## rhombohedral Cs8Tl3Pb2Bi3O12 (R3), temperature: 300
Boltzmann equation in PET-MAD, on a structure that the potential relaxed and DFT didn't results
share of the lattice thermal conductivity that is tunnelling between modes at 300 K by the Boltzmann equation in a learned potential: 29.81 %
share of the heat-carrying phonons' scattering that is by four-phonon collisions at 300 K by the Boltzmann equation in a learned potential: 12.1 %
free path beyond which half of the heat is carried at 300 K by the Boltzmann equation in a learned potential: 22.6 nm
lattice thermal conductivity along a at 300 K by the Boltzmann equation in a learned potential: 0.62 W/(m K)
lattice thermal conductivity along b at 300 K by the Boltzmann equation in a learned potential: 0.62 W/(m K)
lattice thermal conductivity along c at 300 K by the Boltzmann equation in a learned potential: 0.58 W/(m K)

## hexagonal BaPb2Co3Ge3O12 (P63)
r2SCAN+U results
volume: 16 Å³/atom

## monoclinic SbOF (P21/c)
vdW-DF-cx results
formation energy: -1.8 eV/atom

## orthorhombic RbZnAuTe2 (Pbcm)
HSE results
volume: 35 Å³/atom